Crystal  Space group  Case  Functional  Remark  Result
RbAsS2  Cc, no. 9  -  SevenNet-0 (machine-learned potential)  -  formation energy -0.67 eV per atom
Ba2MgF6  I4/mmm, no. 139  ε_biax = +1.5% in the (001) plane, all other strains zero  r2SCAN meta-GGA  -  mean distance to the nearest neighbour 2.256 Å; shortest distance from Ba to its first shell of neighbours 2.609 Å; longest distance from Ba to its first shell of neighbours 3.214 Å
AgCu  P6_3/mmc, no. 194  at the lattice parameters of SnCu  BEEF-vdW  without LO-TO splitting  highest zone-center phonon frequency 186 cm⁻¹
ordered In0.8Ga0.2As0.6Sb0.4  R3m, no. 160  +0.5% (11-20) biaxial strain  PET-OMAD-S (machine-learned potential)  -  energy relative to the unstrained cell 0.432 meV/atom; mean in-plane stress, positive in tension 0.457 GPa